Computed values

hexagonal InCu2Mg [P63/mmc]; r2SCAN; average Mg Bader charge 1.58 e; average Cu Bader charge -0.77 e; average In Bader charge -0.05 e
orthorhombic Pd6ScY5 [Immm]; r2SCAN; average Y Bader charge 1.65 e; average Sc Bader charge 1.59 e; average Pd Bader charge -1.64 e